Simulation summary

Within DFT-PBEsol, MgCd5S4Te2 in Cm, no. 8 is found to have a conduction-band effective mass of 0.11 m_e.
RuAl in R-3m, no. 166 was studied in SCAN, where its density of states within about 0.4 eV of the Fermi energy equals 0.725 states/eV per atom.